First-principles data

rhombohedral Al₆NbPt₂W₃ in #160 by GGA-PBEsol → volume 14.7 Å³/atom
orthorhombic Li₃PSe₄ (lithium tetraselenophosphate) in #31 by SOGGA → volume 22.4 Å³/atom
monoclinic Ag₆CsRbTe₄ in #12 by SCAN+rVV10 → volume 35.4 Å³/atom
rhombohedral Hf₆Nb₆Si₃Sn in #148 by MACE-MPA-0 (machine-learned potential) → volume 18.3 Å³/atom
orthorhombic Co₆HfSi₆TiZr in #42 by SevenNet-0 (machine-learned potential) → volume 13.3 Å³/atom
rhombohedral Hf₅S₃Zr in #146 by GGA-PBEsol → volume 18.9 Å³/atom
tetragonal AlP (aluminium phosphide) in #136 by GGA-PBEsol → volume 21.4 Å³/atom
monoclinic Al₂NbO₈Ta in #8 by r2SCAN meta-GGA → volume 11.8 Å³/atom
tetragonal Bi₂InY in #123 by r2SCAN meta-GGA → volume 29.4 Å³/atom
rhombohedral Sc₂SiTe in #166 by PET-OMat-S (machine-learned potential) → volume 23.1 Å³/atom
trigonal Ba₃CrO₉Ta₂ in #164 by r²SCAN+rVV10 → volume 13.2 Å³/atom
BaAl2S4 in I422 by MACE-MPA-0 (machine-learned potential) → volume 26.0 Å³/atom
cubic MoNb₂Ti in #216 by GGA-PBEsol → volume 16.4 Å³/atom
monoclinic BaGa₅Rh₂ in #12 by MACE-MPA-0 (machine-learned potential) → volume 20.2 Å³/atom
trigonal Al₂O₆W in #162 by GGA-PBEsol → volume 9.4 Å³/atom
monoclinic Ba₅SSe₃Te in #8 by HSE06 hybrid DFT → volume 37.2 Å³/atom
monoclinic CuSi₂Sr in #11 by GGA-PBEsol → volume 18.6 Å³/atom
orthorhombic GaLa₂Rh₂ in #64 by r2SCAN meta-GGA → volume 22.0 Å³/atom
Y2ZrN3 in P-3m1 by r2SCAN meta-GGA → volume 13.6 Å³/atom
hexagonal B₄FeTa in #191 by GGA-PBEsol → volume 8.0 Å³/atom
Pt2Ni in I4/mmm by r2SCAN meta-GGA → volume 13.9 Å³/atom
tetragonal AgAuZr₂ in #99 by r²SCAN+SOC → volume 19.9 Å³/atom
monoclinic GeO₈SiZr₂ in #5 by rigid-ion Morse (force field) (remark: doubtful) → volume 25.5 Å³/atom
orthorhombic SrWO₄ (strontium tungstate) in #36 by PET-OMat-S (machine-learned potential) → volume 14.3 Å³/atom
trigonal Al₂As₃Ga in #156 by GGA-PBEsol → volume 23.0 Å³/atom
tetragonal HfO₆Sr₂Zr in #83 by r2SCAN meta-GGA → volume 13.8 Å³/atom
triclinic AlGaN₄Sc₂ in #1 by GGA-PBEsol (remark: doubtful: it relaxed to a cell whose proportions differ from the given one's by over 8%) → volume 10.1 Å³/atom
Ti12Cu3Ni in I4/mmm by r2SCAN meta-GGA → volume 15.6 Å³/atom
monoclinic Al₂Cu₄GaInO₈ in #12 by r2SCAN meta-GGA → volume 11.1 Å³/atom
monoclinic Mo₂Re₂S₅Te₃ in #6 by r²SCAN+D3(BJ) → volume 20.4 Å³/atom
hexagonal HfZr₂ in #191 by r²SCAN+SOC → volume 22.6 Å³/atom
monoclinic La₈P₄SSe₂ in #12 by HSEsol → volume 28.2 Å³/atom